reactant complex of the gas-phase oxidative addition Rh(acac) + H2S → RhH(acac)(SH), triplet; acac: acetylacetonate by ωB97X-D3(BJ) → S-H distance (bond that the reaction breaks) 1.35 Å, S-H Mayer bond order (bond that the reaction breaks) 0.95, Rh-S distance (bond that the reaction forms) 2.32 Å, Rh-S Mayer bond order (bond that the reaction forms) 0.68, Rh-H distance (bond that the reaction forms) 2.89 Å, Rh-H Mayer bond order (bond that the reaction forms) 0.00
transition state of the gas-phase oxidative addition Rh(Me-amd)(CO) + H2S → RhH(Me-amd)(SH)(CO), singlet path, step 2 of 2; Me-amd: N,N'-dimethylacetamidinate by ωB97X-D3(BJ) → S-H distance (bond that the reaction breaks) 1.75 Å, S-H Mayer bond order (bond that the reaction breaks) 0.40, Rh-S distance (bond that the reaction forms) 2.32 Å, Rh-S Mayer bond order (bond that the reaction forms) 0.76, Rh-H distance (bond that the reaction forms) 1.57 Å, Rh-H Mayer bond order (bond that the reaction forms) 0.65
the reactant complex of the gas-phase oxidative addition Mo(CO)5 + H2S → MoH(SH)(CO)5, singlet by ωB97X-D3(BJ) → S-H distance (bond that the reaction breaks) 1.34 Å, S-H Mayer bond order (bond that the reaction breaks) 0.95, Mo-S distance (bond that the reaction forms) 2.55 Å, Mo-S Mayer bond order (bond that the reaction forms) 0.54, Mo-H distance (bond that the reaction forms) 3.21 Å, Mo-H Mayer bond order (bond that the reaction forms) 0.00